LaY2Cu4Ge4 in Immm | r²SCAN | mean interband ε2 from 800 to 2500 nm: 18
ThNi₂Si₂ in I4/mmm | r²SCAN | mean interband ε2 from 800 to 2500 nm: 20